Al2B3P4As (R3m) by hybrid DFT (HSE06) => computed band gap 1.05 eV
In5Ga2As3P4 (R3m) by LC-ωPBE => computed band gap 5.13 eV
Cu10SnGe (C2/m), at 3 gigapascals by BLYP => computed band gap 0.00 eV
HfTiPd2Cu2Al2 (P-4m2) by hybrid DFT (HSE06) => computed band gap 0.00 eV
MoCuZn (P4mm) by HISS+SOC => computed band gap 0.00 eV
LiPtIn2 (Fm-3m) by WC => computed band gap 0.00 eV
zinc(II) oxide by HSE12s => computed band gap 2.96 eV [experiment: band gap = 3.44 eV (wurtzite, direct, low temperature)]
Li2AcAlSe3S (Cm) by PBEsol+SOC => computed band gap 2.08 eV
Al2AsPSe8 (C2) by PBE0 => computed band gap 2.05 eV
ErTeF (P4/nmm) by HSE12s => computed band gap 0.00 eV
Pt5Al (Cmmm) by r2SCAN+rVV10 => computed band gap 0.00 eV
Ti2SSeTe2 (P3m1), (0001) biaxial strain, ε = -1.2% by hybrid DFT (HSE06) => computed band gap 0.00 eV
wurtzite-kesterite Ag2ZnSiS4, (010) biaxial strain, ε = +1.5% by DFT (LDA) => computed band gap 1.51 eV [experiment: unstrained Ag2ZnSiS4 (Pc): optical gap = 3.28 eV]
CaNiRuGe2 (I-4m2) by HSE12 => computed band gap 0.00 eV
YScAg4 (C2/m), (010) biaxial strain, ε = +1.5% by hybrid DFT (HSE06) => computed band gap 0.00 eV
CdZnO2 (P-4m2), on the lattice of MgZnO2 by r2SCAN-L => computed band gap 0.21 eV
MoAlB4 (P6/mmm), -2.4% [1-100] uniaxial strain by AM05 => computed band gap 0.00 eV
MgIn2 (P-62m) by DFT (r2SCAN) => computed band gap 0.00 eV
Sr2ZnAl7 (P-4m2) by DFT (LDA) => computed band gap 0.00 eV
C4N6 (Cmce), at 4 gigapascals by HSE06+D3(BJ) => computed band gap 2.77 eV
Zn4STe3 (R3m) by r2SCAN+SOC => computed band gap 0.66 eV
BaSrSn (F-43m) by M05-2X => computed band gap 2.44 eV
Sb3Al2N5 (I-4m2), with the lattice vectors of In3Al2N5 by TASK => computed band gap 0.00 eV
PdFe8 (I4/mmm) by HISS (remark: doubtful: the cell isn't fully relaxed) => computed band gap 0.00 eV
Zr2NbMo3 (R-3m) by hybrid DFT (HSE06) => computed band gap 0.00 eV
FeRh2In (P4/mmm), at 12 GPa by hybrid DFT (HSE06) => computed band gap 0.00 eV
Pb3SnSe4 (R-3m), -3% (0001) biaxial strain, out-of-plane dimension fixed by DFT (r2SCAN) => computed band gap 0.00 eV
K2LiScI2Br4 (I4/m), (110) biaxial strain, ε = +0.75% by rMS-RPBEl => computed band gap 3.32 eV
CsGeTeS2 (P1), with the lattice vectors of CsSnTeS2 by DFT (PBEsol) => computed band gap 1.14 eV
pyrite-type platinum diantimonide by HISS (remark: doubtful) => computed band gap 0.28 eV [experiment: band gap = 0.11 eV (single crystal, thermal gap, from intrinsic region 120-300 K, resistivity vs temperature)]
Ta2HfVN4 (P4mm), with the lattice vectors of Ta2NbVN4 by hybrid DFT (HSE06) => computed band gap 0.00 eV
Tl2CdGeS4 (I-42m) by AM05 => computed band gap 0.84 eV